Calculated properties

Q: What does r2SCAN+rVV10 give for triclinic SrB2O(OH)6·2H2O in No. 2?
A: The Bader partial charge averaged over Sr sites is 1.68 e, the Bader partial charge averaged over H sites is 0.63 e, the Bader partial charge averaged over B sites is 2.44 e and the Bader partial charge averaged over O sites is -1.42 e.

Task: estimate the r2SCAN result for monoclinic francium fluoride FrF5 in No. 15.
Answer: Bader partial charge averaged over Fr sites 0.96 e and Bader partial charge averaged over F sites -0.19 e

Task: estimate the r2SCAN result for orthorhombic Ba-Ga-Sn compound BaGa2Sn4 in No. 65.
Answer: Bader partial charge averaged over Ba sites 1.28 e, Bader partial charge averaged over Ga sites -0.17 e and Bader partial charge averaged over Sn sites -0.24 e

Task: estimate the r2SCAN result for orthorhombic Ca4InGeN2 in No. 38.
Answer: Bader partial charge averaged over Ca sites 1.38 e, Bader partial charge averaged over In sites -0.51 e, Bader partial charge averaged over Ge sites -1.02 e and Bader partial charge averaged over N sites -1.98 e

Task: estimate the r2SCAN+rVV10 result for trigonal Cs3BaGe2Cl9 in No. 164.
Answer: Bader partial charge averaged over Cs sites 0.89 e, Bader partial charge averaged over Ba sites 1.57 e, Bader partial charge averaged over Ge sites 1.19 e and Bader partial charge averaged over Cl sites -0.74 e

Task: estimate the r2SCAN+rVV10 result for monoclinic hafnium tantalum telluride HfTaTe4 in No. 10.
Answer: Bader partial charge averaged over Hf sites 1.72 e, Bader partial charge averaged over Ta sites 1.38 e and Bader partial charge averaged over Te sites -0.78 e

Task: estimate the r2SCAN result for orthorhombic palladium zinc phosphide Pd5Zn2P in No. 55.
Answer: Bader partial charge averaged over Pd sites -0.21 e, Bader partial charge averaged over Zn sites 0.52 e and Bader partial charge averaged over P sites 0.03 e

Task: estimate the r2SCAN+U result for monoclinic Cs2Mn(SO4)F3 in No. 14.
Answer: Bader partial charge averaged over Cs sites 0.93 e, Bader partial charge averaged over Mn sites 2.01 e, Bader partial charge averaged over S sites 4.06 e, Bader partial charge averaged over O sites -1.42 e and Bader partial charge averaged over F sites -0.75 e

Task: estimate the r2SCAN+rVV10 result for trigonal TlCdAsBr6 in No. 149.
Answer: Bader partial charge averaged over Tl sites 0.72 e, Bader partial charge averaged over Cd sites 1.09 e, Bader partial charge averaged over As sites 1.07 e and Bader partial charge averaged over Br sites -0.48 e

Q: What does r2SCAN give for hexagonal Th-Tc-Pb compound Th6TcPb2 in No. 189?
A: The Bader partial charge averaged over Th sites is 0.82 e, the Bader partial charge averaged over Tc sites is -1.83 e and the Bader partial charge averaged over Pb sites is -1.54 e.

Q: What does r2SCAN give for rhombohedral Zr2CBi in No. 166?
A: The Bader partial charge averaged over Zr sites is 1.60 e, the Bader partial charge averaged over C sites is -2.26 e and the Bader partial charge averaged over Bi sites is -0.93 e.

Task: estimate the r2SCAN result for WMnFe in Imma.
Answer: Bader partial charge averaged over W sites 0.18 e, Bader partial charge averaged over Mn sites 0.08 e and Bader partial charge averaged over Fe sites -0.26 e

Task: estimate the r2SCAN result for Y2Pd4InGa3 in P-4m2.
Answer: Bader partial charge averaged over Y sites 1.80 e, Bader partial charge averaged over Pd sites -1.01 e, Bader partial charge averaged over In sites 0.24 e and Bader partial charge averaged over Ga sites 0.06 e

Task: estimate the r2SCAN+rVV10 result for rhombohedral potassium lanthanum scandium sulfide K4La3ScS8 in No. 166.
Answer: Bader partial charge averaged over K sites 0.81 e, Bader partial charge averaged over La sites 1.91 e, Bader partial charge averaged over Sc sites 1.92 e and Bader partial charge averaged over S sites -1.36 e

Q: What does r2SCAN+U give for trigonal MnPdTeO6 in No. 163?
A: The Bader partial charge averaged over Mn sites is 1.67 e, the Bader partial charge averaged over Pd sites is 1.51 e, the Bader partial charge averaged over Te sites is 3.37 e and the Bader partial charge averaged over O sites is -1.09 e.

Task: estimate the r2SCAN result for tetragonal Ta-Zn compound Ta3Zn in No. 123.
Answer: Bader partial charge averaged over Ta sites 0.23 e and Bader partial charge averaged over Zn sites -0.68 e

Q: What does r2SCAN give for monoclinic lead zirconium titanium oxide Pb3Zr2TiO9 in No. 8?
A: The Bader partial charge averaged over Pb sites is 1.39 e, the Bader partial charge averaged over Zr sites is 2.66 e, the Bader partial charge averaged over Ti sites is 2.31 e and the Bader partial charge averaged over O sites is -1.31 e.

Q: What does r2SCAN give for trigonal La-Zn-In compound La3ZnIn2 in No. 164?
A: The Bader partial charge averaged over La sites is 1.19 e, the Bader partial charge averaged over Zn sites is -0.94 e and the Bader partial charge averaged over In sites is -1.32 e.

Q: What does r2SCAN+rVV10 give for C12H8ClNO2S2 in P-1?
A: The Bader partial charge averaged over C sites is 0.00 e, the Bader partial charge averaged over H sites is 0.09 e, the Bader partial charge averaged over O sites is -0.50 e, the Bader partial charge averaged over N sites is 0.32 e, the Bader partial charge averaged over S sites is 0.11 e and the Bader partial charge averaged over Cl sites is -0.27 e.

Q: What does r2SCAN+rVV10 give for tetragonal cesium calcium chloride Cs3Ca2Cl6 in No. 139?
A: The Bader partial charge averaged over Cs sites is 0.85 e, the Bader partial charge averaged over Ca sites is 1.27 e and the Bader partial charge averaged over Cl sites is -0.85 e.

Task: estimate the r2SCAN result for monoclinic Cu2ZrTeSe2 in No. 12.
Answer: Bader partial charge averaged over Cu sites 0.23 e, Bader partial charge averaged over Zr sites 1.88 e, Bader partial charge averaged over Te sites -0.46 e and Bader partial charge averaged over Se sites -0.94 e

Task: estimate the r2SCAN+U result for triclinic potassium thallium plutonium fluoride KTl2PuF6 in No. 2.
Answer: Bader partial charge averaged over K sites 0.89 e, Bader partial charge averaged over Tl sites 0.86 e, Bader partial charge averaged over Pu sites 2.28 e and Bader partial charge averaged over F sites -0.82 e

Task: estimate the r2SCAN result for hexagonal Sc-Fe-Sn compound Sc6FeSn2 in No. 189.
Answer: Bader partial charge averaged over Sc sites 1.32 e, Bader partial charge averaged over Fe sites -3.25 e and Bader partial charge averaged over Sn sites -2.34 e

Task: estimate the r2SCAN result for tetragonal neodymium rhenium silicide Nd2Re3Si5 in No. 128.
Answer: Bader partial charge averaged over Nd sites 1.50 e, Bader partial charge averaged over Re sites -0.76 e and Bader partial charge averaged over Si sites -0.14 e